Simulation summary

LC-ωPBE-D3(BJ)/SMD//B3LYP-D4 run on breaking by OH⁻ in the presence of N(CH3)4⁺, in water, of the Si-Si bond of an edge SiHF-Si on a ten-atom silicon cage capped with H (a (100)-face cluster model of silicon), 3 more waters included explicitly, 1 mol dm⁻³ etchant with its components already associated, proceeds associatively (remark: this method missed its lab check) finished: G_rel of the reactant complex (RC) at 25 °C, with the infinitely separated reactants set to zero = 19.5 kJ/mol, Gibbs free energy of the first intermediate (adduct) relative to the separated reactants at 25 °C = -27.8 kJ/mol, G(INT2) − G(separated reactants) at 25 °C (bond broken, new group on the center) = -12.8 kJ/mol, relative Gibbs energy of the third transition state (hydrogen transfer, 25 °C, separated reactants = 0) = -10.6 kJ/mol, product-complex free energy at 25 °C, referenced to the free reactants = -97.5 kJ/mol
r2SCAN meta-GGA run on rhombohedral LAO (space group R-3c), hafnium-hydrogen pair (Hf_Al–H_i), charge state 0 (remark: such values missed their lab check, which had only other elements) finished: initial-state La 3d core-level binding-energy shift relative to the perfect crystal, averaged over 2 atoms 2.6 Å from the defect center = -0.26 eV, initial-state Al 2p core-level binding-energy shift relative to the perfect crystal, averaged over 2 atoms 3.2 Å from the defect center = -0.09 eV, initial-state La 3d core-level binding-energy shift relative to the perfect crystal, averaged over 2 atoms 3.6 Å from the defect center = -0.30 eV
LAK ΔSCF on r²SCAN geometries run on amorphous Ga-Zn oxide (Ga:Zn = 1:2), O atom (neighbours Zn at 1.93 Å (which has 3 O), Zn at 1.95 Å (4 O), Zn at 1.98 Å (5 O), Zn at 2.01 Å (4 O); 2.67 Å from the defect) at an O vacancy holding one H (charge -1; as H on metal; the missing O was bonded to 1 Ga and 3 Zn; nearest metals Zn at 1.8 Å, Zn at 1.9 Å, Ga at 2.3 Å, Zn at 2.4 Å and Zn at 3.3 Å) (remark: not checked against measurements; a learned potential made the glass; metals trap two of the electrons, and in HSE06 such forms are almost never as stable as charge +1; includes a lasting rearrangement of the glass; without the cell's charged background, about 0.2 eV higher per unit of positive charge) finished: O 1s chemical shift in binding energy, referenced to the average of all O sites in the defect-free film = -0.56 eV
LAK with a full core hole on r²SCAN geometries run on a-GaZnO (Ga:Zn = 2:1), O atom (neighbours Ga at 1.88 Å (which has 4 O), Ga at 1.91 Å (4 O), Zn at 1.93 Å (3 O); 2.98 Å from the defect) at an O vacancy (charge +2; the missing O was bonded to 2 Ga and 1 Zn; nearest metals Zn at 2.6 Å, Zn at 3.0 Å, Ga at 3.1 Å, Ga at 3.2 Å and Ga at 3.6 Å), 1 eV broadening, energies calibrated against the measured ZnO peak (remark: such values missed their lab check; a learned potential made the glass) finished: O K-edge absorption onset at a cross section of 0.25 Mb = 532.54 eV, O K-edge absorption centroid position in the 528–548 eV window = 538.40 eV, O K-edge XAS peak position (1st of 3 peaks) = 533.6 eV, absorption peak position E_peak at the O K edge (peak 2 of 3) = 537.4 eV, O K-edge XANES peak position (peak 3 of 3) = 542.2 eV
rev-vdW-DF2 run on reaction C2H2* → 2 CH* on Al-terminated D023-ZrAl3(110) (remark: this method missed its lab check) finished: reaction barrier measured from the adsorbed reactant = 1.10 eV, E_TS − E(gas-phase reactant) = -1.42 eV
DD-PBE0 on HSE06 geometries run on wurtzite aluminum nitride, scandium-silicon pair (ScAl–SiAl), charge 0, spin 1/2, about C1 symmetry, nucleus: Si with 4 N at 1.71 to 1.79 Å, part of the defect, 3.18 Å from the atom with the most spin finished: Voronoi spin population of the atom = 0.015 electrons
CCSD(T)//ωB97X-D3(BJ) run on the gas-phase dissociative electron attachment e⁻ + AlH2(NiPr2) → AlH2⁻ + NiPr2 (remark: not checked against measurements) finished: thermochemical reaction threshold ΔE(0 K) = 2.92 eV
r²SCAN+rVV10 with HSE06 band edges run on BiSbTe3 (space group P2/m), titanium interstitial defect (Ti_i), alloy with ordered site occupancies (remark: an unsure finite-size correction; a lower state may be missing; spin-orbit coupling matters here, and is left out; less sure for a partly filled d or f shell; this method missed its lab check) finished: ε(+3/+2) − E_v = 0.30 eV, E_c − ε(+3/+2) = 0.30 eV, ε(+2/0) − E_v = 0.59 eV, E_c − ε(+2/0) = 0.01 eV
r2SCAN meta-GGA run on GeTe (space group R3m), polar rhombohedral structure, in compression along [0001], other stresses relaxed (remark: past the first instability in r2SCAN) finished: Ge-Te bond length (most elongated or least shortened bond) under a compressive strain of 20% = 2.957 Å, Ge-Te bond length (most elongated or least shortened bond) under a compressive strain of 22% = 2.958 Å, Ge-Te bond length (most elongated or least shortened bond) under a compressive strain of 24% = 2.963 Å, Ge-Te bond length (most elongated or least shortened bond) under a compressive strain of 26% = 2.966 Å, Ge-Te bond length (most elongated or least shortened bond) under a compressive strain of 28% = 2.968 Å, Ge-Te bond length (most elongated or least shortened bond) under a compressive strain of 30% = 2.974 Å
DFT (PBEsol) run on Ir(111)-(2×2)-O (fcc hollow, 1/4 ML), band of the skeletal bend at CH bonded to two C and Ir (the 4th highest in wavenumber of 4 such; 2 modes per cell) at the reacting site after the step RuCp2 → Ru(C5H5)* + C5H5*, 1.0 nm² per periodic cell (remark: such values missed their lab check in r2SCAN+rVV10; the product may have lower forms) finished: mean harmonic wavenumber weighted by IR intensity = 418 1/cm
PBE0-D3(BJ) on r²SCAN+rVV10 geometries run on ZrO2 in non-crystalline form, reaction Zr-O + CH3OH → Zr-OCH3 + H-O of one molecule with one Zr-O bond, averaged over 3 representative bonds (remark: the same calculation in r2SCAN+rVV10 missed its lab check on reaction energies; a learned potential made the glass; the search is unsure in glasses with a metal; many such bonds gave no path; at some sites the attacked bond doesn't fully break) finished: product-state energy with the free molecule plus empty glass as the zero of energy (negative = more stable) = 2.11 eV
r²SCAN+rVV10 run on a-InGaZnO4 (6.9 OH/nm²), band of the symmetric Sn-C stretch of CH3 bonded to Sn (one mode per cell) at the reacting site before the step O-SnMe3* + H2O → O-SnMe2(OH)* + CH4 (earlier: SnMe4 binds at O-H and loses Me as CH4), 1.2 nm² per periodic cell (remark: not checked against measurements; one small patch, and a learned potential made the glass) finished: I_IR per cell (E ⊥ surface) = 3.5 km/mol
ωB97M-V//ωB97X-D3(BJ) run on reactant complex of the gas-phase abstraction Sc(Me-amd)3 + OH → Sc(CH3NC(CH3)NCH2)(Me-amd)2 + H2O, doublet; Me-amd: N,N'-dimethylacetamidinate (remark: not checked against measurements) finished: enthalpy relative to the separated reactants at 298 K = -141.4 kJ/mol
HSE06 on r²SCAN geometries run on amorphous In-Ga-Zn oxide (In:Ga:Zn = 1:3:2), O atom (bonded to 2 Ga and 1 Zn; to 2 Ga and 2 Zn without the defect; 2.27 Å from the defect) at an O vacancy holding two H (charge +2; as one H on metal and a hydroxyl; the missing O was bonded to 2 Ga and 2 Zn; nearest metals Zn at 1.5 Å, Ga at 1.9 Å, Zn at 2.2 Å, Ga at 2.3 Å and Ga at 3.3 Å) (remark: such values missed their lab check; a learned potential made the glass; the sign means little, as η is near 1) finished: ¹⁷O NMR quadrupolar coupling parameter C_Q = 5.24 MHz
optB86b-vdW on r²SCAN geometries run on titanium disilicide (space group Cmcm), vacancy-mediated gold diffusion, substituting for Si, with an Si vacancy partner, cell setting a < c < b (remark: the same calculation in r2SCAN missed its lab check) finished: diffusion activation energy at constant vacancy concentration = 1.07 eV
r²SCAN-D4/SMD//B3LYP-D4 run on aqueous oxidation of the Si-Si bond of SiF3-SiH2CH3 (a cluster model of carbon-doped silicon) by H2O2, 1 M etchant, +3 explicit H2O, multi-step oxidation (remark: this method missed its lab check; the change with temperature is unreliable) finished: per-bond log10 TST rate (rate in s⁻¹) for 1 M etchant at T = 80 °C = 7.7